{"compound": "amorphous Sb32Si7Te61", "method": "r2SCAN+rVV10", "remark": "a learned potential made the glass", "harmonic heat capacity (500 K) [J/(g K)]": 0.208, "harmonic heat capacity (600 K) [J/(g K)]": 0.208}
{"compound": "amorphous Ge30Sb10Se60", "method": "r2SCAN+rVV10", "remark": "a learned potential made the glass", "harmonic heat capacity (100 K) [J/(g K)]": 0.216, "harmonic heat capacity (150 K) [J/(g K)]": 0.256, "harmonic heat capacity (200 K) [J/(g K)]": 0.275, "harmonic heat capacity (250 K) [J/(g K)]": 0.286, "harmonic heat capacity (300 K) [J/(g K)]": 0.292, "harmonic heat capacity (400 K) [J/(g K)]": 0.298}
{"compound": "amorphous Ag19Se81", "method": "r2SCAN+rVV10", "remark": "a learned potential made the glass", "harmonic heat capacity (100 K) [J/(g K)]": 0.226, "harmonic heat capacity (150 K) [J/(g K)]": 0.258, "harmonic heat capacity (200 K) [J/(g K)]": 0.273, "harmonic heat capacity (250 K) [J/(g K)]": 0.280, "harmonic heat capacity (300 K) [J/(g K)]": 0.285, "harmonic heat capacity (400 K) [J/(g K)]": 0.289}
{"compound": "non-crystalline Al0.78P0.22Ox", "method": "r2SCAN+rVV10", "remark": "a learned potential made the glass", "harmonic heat capacity (100 K) [J/(g K)]": 0.239, "harmonic heat capacity (150 K) [J/(g K)]": 0.403, "harmonic heat capacity (200 K) [J/(g K)]": 0.546, "harmonic heat capacity (250 K) [J/(g K)]": 0.665, "harmonic heat capacity (300 K) [J/(g K)]": 0.762, "harmonic heat capacity (400 K) [J/(g K)]": 0.902}
{"compound": "non-crystalline hafnium zirconium oxide (Hf0.83Zr0.17O2)", "method": "r2SCAN+rVV10", "remark": "a learned potential made the glass", "harmonic heat capacity (100 K) [J/(g K)]": 0.121, "harmonic heat capacity (150 K) [J/(g K)]": 0.181, "harmonic heat capacity (200 K) [J/(g K)]": 0.228, "harmonic heat capacity (250 K) [J/(g K)]": 0.264, "harmonic heat capacity (300 K) [J/(g K)]": 0.290, "harmonic heat capacity (400 K) [J/(g K)]": 0.323}
{"compound": "amorphous Ge6Se49Te45", "method": "r2SCAN+rVV10", "remark": "a learned potential made the glass", "harmonic heat capacity (500 K) [J/(g K)]": 0.245, "harmonic heat capacity (600 K) [J/(g K)]": 0.246}
{"compound": "non-crystalline Si0.76P0.24Ox", "method": "r2SCAN+rVV10", "remark": "a learned potential made the glass", "harmonic heat capacity (100 K) [J/(g K)]": 0.264, "harmonic heat capacity (150 K) [J/(g K)]": 0.412, "harmonic heat capacity (200 K) [J/(g K)]": 0.536, "harmonic heat capacity (250 K) [J/(g K)]": 0.641, "harmonic heat capacity (300 K) [J/(g K)]": 0.730, "harmonic heat capacity (400 K) [J/(g K)]": 0.867}
{"compound": "non-crystalline ZnGaInOx (Zn:Ga:In = 67:26:7)", "method": "r2SCAN+rVV10", "remark": "a learned potential made the glass", "harmonic heat capacity (500 K) [J/(g K)]": 0.553, "harmonic heat capacity (600 K) [J/(g K)]": 0.569}
{"compound": "amorphous La32Zr29Mg21Hf18 oxide", "method": "r2SCAN+rVV10", "remark": "a learned potential made the glass", "harmonic heat capacity (100 K) [J/(g K)]": 0.164, "harmonic heat capacity (150 K) [J/(g K)]": 0.247, "harmonic heat capacity (200 K) [J/(g K)]": 0.309, "harmonic heat capacity (250 K) [J/(g K)]": 0.354, "harmonic heat capacity (300 K) [J/(g K)]": 0.385, "harmonic heat capacity (400 K) [J/(g K)]": 0.424}
{"compound": "non-crystalline S0.63Se0.24P0.13", "method": "r2SCAN+rVV10", "remark": "a learned potential made the glass", "harmonic heat capacity (500 K) [J/(g K)]": 0.548, "harmonic heat capacity (600 K) [J/(g K)]": 0.556}
{"compound": "a-Co0.74Fe0.15Hf0.11", "method": "r2SCAN", "remark": "a learned potential made the glass", "harmonic heat capacity (100 K) [J/(g K)]": 0.201, "harmonic heat capacity (150 K) [J/(g K)]": 0.265, "harmonic heat capacity (200 K) [J/(g K)]": 0.296, "harmonic heat capacity (250 K) [J/(g K)]": 0.313, "harmonic heat capacity (300 K) [J/(g K)]": 0.323, "harmonic heat capacity (400 K) [J/(g K)]": 0.334}
{"compound": "non-crystalline BCNH (atomic ratio B:C:N:H = 58:8:29:5, 2.771 g/cc)", "method": "r2SCAN+rVV10", "remark": "a learned potential made the glass", "harmonic heat capacity (100 K) [J/(g K)]": 0.114, "harmonic heat capacity (150 K) [J/(g K)]": 0.284, "harmonic heat capacity (200 K) [J/(g K)]": 0.489, "harmonic heat capacity (250 K) [J/(g K)]": 0.698, "harmonic heat capacity (300 K) [J/(g K)]": 0.893, "harmonic heat capacity (400 K) [J/(g K)]": 1.22}
{"compound": "non-crystalline Si0.83Ba0.17Ox", "method": "r2SCAN+rVV10", "remark": "a learned potential made the glass", "harmonic heat capacity (100 K) [J/(g K)]": 0.237, "harmonic heat capacity (150 K) [J/(g K)]": 0.348, "harmonic heat capacity (200 K) [J/(g K)]": 0.440, "harmonic heat capacity (250 K) [J/(g K)]": 0.516, "harmonic heat capacity (300 K) [J/(g K)]": 0.580, "harmonic heat capacity (400 K) [J/(g K)]": 0.677}
{"compound": "non-crystalline Si-N (46 at.% N, balance Si, 2.952 g/cc)", "method": "r2SCAN+rVV10", "remark": "a learned potential made the glass", "harmonic heat capacity (100 K) [J/(g K)]": 0.182, "harmonic heat capacity (150 K) [J/(g K)]": 0.339, "harmonic heat capacity (200 K) [J/(g K)]": 0.479, "harmonic heat capacity (250 K) [J/(g K)]": 0.598, "harmonic heat capacity (300 K) [J/(g K)]": 0.696, "harmonic heat capacity (400 K) [J/(g K)]": 0.836}
{"compound": "amorphous Ti60Ca40", "method": "r2SCAN", "remark": "a learned potential made the glass; the alloy has partly unmixed", "harmonic heat capacity (100 K) [J/(g K)]": 0.367, "harmonic heat capacity (150 K) [J/(g K)]": 0.454, "harmonic heat capacity (200 K) [J/(g K)]": 0.494, "harmonic heat capacity (250 K) [J/(g K)]": 0.515, "harmonic heat capacity (300 K) [J/(g K)]": 0.527, "harmonic heat capacity (400 K) [J/(g K)]": 0.540}
{"compound": "non-crystalline Ti0.71Al0.2Nb0.09O1.95", "method": "r2SCAN+rVV10", "remark": "a learned potential made the glass", "harmonic heat capacity (500 K) [J/(g K)]": 0.811, "harmonic heat capacity (600 K) [J/(g K)]": 0.844}